TiNb2As2Te2 (space group P-3m1, trigonal) / r²SCAN+rVV10 / crystal density: 6.99 g/cm^3 / signed distance to the hull of all other phases (positive above): 70 meV per atom / cohesion energy: 4.96 eV/atom / DOS(EF): 0.50 per eV per atom
NbV3O10 (space group P4) / r²SCAN+U / crystal density: 3.77 g/cm^3 / signed distance to the hull of all other phases (positive above): 13 meV per atom
V2Mn5Co2Ga3 (space group I-4m2, tetragonal) / DFT-r2SCAN / crystal density: 7.56 g/cm^3 / cohesion energy: 3.86 eV/atom / DOS(EF): 0.485 per eV per atom
Sc2NiS (space group Cmcm, orthorhombic) / DFT-r2SCAN / crystal density: 4.37 g/cm^3 / signed distance to the hull of all other phases (positive above): 24 meV per atom / cohesion energy: 5.19 eV/atom / DOS(EF): 0.79 per eV per atom
Ag2Hg (space group Immm, orthorhombic) / r²SCAN+rVV10 / crystal density: 12.61 g/cm^3 / signed distance to the hull of all other phases (positive above): 17 meV per atom / cohesion energy: 2.35 eV/atom / DOS(EF): 0.27 per eV per atom
NaErF4 (space group P3, trigonal) / DFT-r2SCAN / crystal density: 6.34 g/cm^3 / signed distance to the hull of all other phases (positive above): -41 meV per atom
Cs2Se2S (space group Pmc2_1, orthorhombic) / DFT-r2SCAN / crystal density: 3.81 g/cm^3 / signed distance to the hull of all other phases (positive above): 32 meV per atom / cohesion energy: 2.84 eV/atom
W2O5 (space group Pba2, orthorhombic) / r²SCAN+U / crystal density: 8.59 g/cm^3 / signed distance to the hull of all other phases (positive above): 44 meV per atom
Pb3Cu2O4 (space group Im-3m, cubic) / r²SCAN+U / crystal density: 5.88 g/cm^3
LaNF (space group C2/m, monoclinic) / DFT-r2SCAN / crystal density: 6.24 g/cm^3 / cohesion energy: 5.90 eV/atom
LiErMgWN4 (space group Pc) / DFT-r2SCAN / crystal density: 6.81 g/cm^3 / signed distance to the hull of all other phases (positive above): 19 meV per atom
Cs2TiO3 (space group Cmce, orthorhombic) / DFT-r2SCAN / crystal density: 4.41 g/cm^3 / signed distance to the hull of all other phases (positive above): -33 meV per atom / cohesion energy: 5.05 eV/atom
ThCu2P2 (space group P-3m1, trigonal) / r²SCAN+rVV10 / crystal density: 7.82 g/cm^3 / signed distance to the hull of all other phases (positive above): 37 meV per atom / cohesion energy: 5.21 eV/atom
HgAl2SiAs4 (space group I-42m) / r²SCAN+rVV10 / crystal density: 5.22 g/cm^3 / signed distance to the hull of all other phases (positive above): 23 meV per atom / cohesion energy: 3.48 eV/atom
1T-SiTe2 (space group P-3m1) / rev-vdW-DF2 / crystal density: 5.67 g/cm^3 / signed distance to the hull of all other phases (positive above): 77 meV per atom / DOS(EF): 0.56 per eV per atom [measured: SiTe2 (CdI2 type, P-3m1): density = 4.39 g/cm³ (pycnometry)]
α-AlF3 / DFT-r2SCAN / crystal density: 3.24 g/cm^3 / signed distance to the hull of all other phases (positive above): -3833 meV per atom / cohesion energy: 5.43 eV/atom [measured: density = 3.1 g/cm³ (trigonal), cohesive energy = 2067.5 kJ/mol (298 K, standard enthalpy of atomisation)]